Computed values

Calculations on AgAuNi2F6 (space group Cmcm) with PBE+U yield a magnetic moment per atom of 0.00 μ_B/atom. Calculations on AlB3N4 (space group Imm2) (at 6 GPa) with r2SCAN+D3(BJ) yield an electron effective mass m* of 0.61 m0. With PBEsol, we obtain for α-NaVO3 (space group C2/c) (-0.5% biaxial strain in the (100) plane) (remark: doubtful) a directionally averaged hole effective mass (harmonic mean) of 4.215 m0. Calculations on TiTa2Co9 (space group No. 123) (at 7.5 gigapascals) with LAK yield a near-Fermi-level density of states (DOS, window half-width ≈ 0.4 eV) of 0.720 states/eV per atom. With PBE+D3(BJ), we obtain for 1T-NbSe2 (space group P-3m1) an a-axis length of 3.427 angstrom, a cell parameter along the c axis of 6.107 angstrom, a density of 6.708 g/cm^3, a nearest-neighbor distance averaged over all atoms of 2.597 angstrom, a shortest Nb–neighbor distance in the first coordination shell of 2.597 angstrom and a distance from niobium to the furthest atom in its first coordination sphere of 2.597 angstrom. In the lab, it shows a = 3.53, c = 6.29 Å (CdI2 type, listed with 1050 C). In the lab, NbSe2 (4H) shows a density of 6.46 g/cm³. Calculations on Cd2SSe (space group No. 8) (ordered Cm structure with 50% unlike-atom pairs) with r²SCAN yield an E_form of -0.77 eV per atom. Calculations on Ga3AlSb4 (space group P-4m2) with PBEsol+D3 yield a cell volume per atom of 28.7 Å³ per atom. With PBEsol, we obtain for CuGaO2 (space group P-6m2) (remark: doubtful) a near-Fermi-level density of states (DOS, window half-width ≈ 0.2 eV) of 0.499 states/eV per atom and a maximum spin magnetic moment on a single atom of 0.223 μ_B. With PET-OMAD-S (machine-learned potential), we obtain for Ti6InAlC2 (space group No. 123) a cell volume per atom of 14.5 Å³ per atom. Calculations on GaAl5P6 (space group No. 8) ((100) in-plane biaxial strain of +3%) with PBEsol yield a distance from aluminum to the furthest atom in its first coordination sphere of 2.394 angstrom and a lattice strain perpendicular to the (100) planes of -3.161 %. Calculations on ScYGa2N4 (space group No. 6) with PBEsol yield an electron effective mass m* of 0.28 m0. Calculations on NiReS4 (space group No. 10) with PBEsol yield an E_form of -0.38 eV per atom.